Computed values

Calculations on Ba2Ti2N3F3 in Cm with DFT (LDA) (remark: doubtful) yield a density of states N(E) averaged over approximately EF ± 0.2 eV of 0.241 states/eV per atom.
Calculations on V6PdSi in Pm-3 with PW91 yield a density of states N(E) averaged over approximately EF ± 0.2 eV of 1.710 states/eV per atom.
Calculations on Gd2TiAlO6 in Fm-3m with DFT-PBEsol (remark: doubtful) yield a density of states N(E) averaged over approximately EF ± 0.2 eV of 0.752 states/eV per atom and a spin polarisation near the Fermi level of -95.32 %.
With MS2, we obtain for ZnBC in P-6m2 a density of states N(E) averaged over approximately EF ± 0.2 eV of 0.245 states/eV per atom.
With DFT-PBE, we obtain for ZrPtSi2 in Pmma (keeping the TiPtSi2 lattice) a density of states N(E) averaged over approximately EF ± 0.2 eV of 0.523 states/eV per atom.
Calculations on SbNbSe4 in P-6m2 (on the lattice of SbNbS4) with DFT-PBE yield a density of states N(E) averaged over approximately EF ± 0.2 eV of 0.654 states/eV per atom.
With LAK, we obtain for CuZr in Pm-3m a density of states N(E) averaged over approximately EF ± 0.2 eV of 1.461 states/eV per atom and a mean Fermi speed of 2.744 10⁵ m/s.
With DFT (r2SCAN), we obtain for Bi2RuAlO6 in C2/m (P = 3 GPa) (remark: doubtful) a density of states N(E) averaged over approximately EF ± 0.2 eV of 0.189 states/eV per atom, a spin polarisation near the Fermi level of -89.24 % and a largest local magnetic moment (spin contribution) of 0.772 μB.
Calculations on PtSbSe3 in C2/m with vdW-DF2 yield a density of states N(E) averaged over approximately EF ± 0.2 eV of 0.493 states/eV per atom.
Calculations on CoCuAl2 in P4/mmm (under uniaxial strain of +1.5% in the [100] direction) with DFT (LDA) yield a density of states N(E) averaged over approximately EF ± 0.2 eV of 0.509 states/eV per atom, a mean Fermi speed of 4.572 10⁵ m/s, a spin polarisation near the Fermi level of -0.19 % and a largest local magnetic moment (spin contribution) of 0.274 μB.
Calculations on IrPt3Si4 in Pm with SCAN yield a density of states N(E) averaged over approximately EF ± 0.2 eV of 0.221 states/eV per atom.
Calculations on rocksalt VN with DFT (r2SCAN) yield a density of states N(E) averaged over approximately EF ± 0.2 eV of 0.810 states/eV per atom and a mean Fermi speed of 4.436 10⁵ m/s.
With DFT (r2SCAN), we obtain for Pb2ZrNbO6 in P4/mmm (P = 20 GPa) a density of states N(E) averaged over approximately EF ± 0.2 eV of 0.318 states/eV per atom.
Calculations on MgCuZn in Imma (+1.6% biaxial strain parallel to (001)) with DFT-PBEsol yield a density of states N(E) averaged over approximately EF ± 0.2 eV of 0.247 states/eV per atom, a strain energy per atom of 3.585 meV atom⁻¹ and an average in-plane stress (σxx + σyy)/2 (tensile > 0) of 2.542 GPa.
With revTPSS, we obtain for Sn4S2SeTe in Pm (keeping the Ge4S2SeTe lattice) a density of states N(E) averaged over approximately EF ± 0.2 eV of 0.090 states/eV per atom.
Calculations on MgPt2 in Fd-3m with DFT-PBEsol (remark: doubtful) yield a density of states N(E) averaged over approximately EF ± 0.2 eV of 0.701 states/eV per atom.
Calculations on Ca2MgPbGe2 in P-4m2 (+2.4% biaxial (110) strain at constant perpendicular cell length) with DFT-PBE (remark: doubtful) yield a density of states N(E) averaged over approximately EF ± 0.2 eV of 0.182 states/eV per atom.
Calculations on Ag5CuSn2 in Pm (under uniaxial strain of -2.4% in the [001] direction) with DFT-PBE yield a density of states N(E) averaged over approximately EF ± 0.2 eV of 0.283 states/eV per atom, a strain energy per atom of 2.645 meV atom⁻¹ and a uniaxial stress (tension positive) of -1.978 GPa.
Calculations on VCo2Ge in Fm-3m (P = 8 GPa) with DFT-PBEsol yield a density of states N(E) averaged over approximately EF ± 0.2 eV of 1.248 states/eV per atom, a mean Fermi speed of 1.663 10⁵ m/s, a spin polarisation near the Fermi level of 10.66 % and a largest local magnetic moment (spin contribution) of 0.921 μB.
With DFT-PBEsol, we obtain for Pb2ZrRuO6 in P4mm (P = 8 GPa) a density of states N(E) averaged over approximately EF ± 0.2 eV of 0.435 states/eV per atom and a relative enthalpy ΔH vs. the Fm-3m polymorph of 28.49 meV atom⁻¹.
Calculations on PtPdNi2Ge4 in Pm with DFT-PBE yield a density of states N(E) averaged over approximately EF ± 0.2 eV of 0.271 states/eV per atom.
Calculations on Fe2AsBr in P-6m2 with DFT (r2SCAN) yield a density of states N(E) averaged over approximately EF ± 0.2 eV of 1.165 states/eV per atom, a mean Fermi speed of 1.957 10⁵ m/s, a spin polarisation near the Fermi level of -46.07 % and a largest local magnetic moment (spin contribution) of 2.758 μB.
With LAK, we obtain for ZrMoC2 in R-3m a density of states N(E) averaged over approximately EF ± 0.2 eV of 0.297 states/eV per atom and a mean Fermi speed of 5.346 10⁵ m/s.
With DFT (LDA), we obtain for Ti4NbN5 in I4/mmm (keeping the Hf4NbN5 lattice) (remark: doubtful) a density of states N(E) averaged over approximately EF ± 0.2 eV of 0.528 states/eV per atom.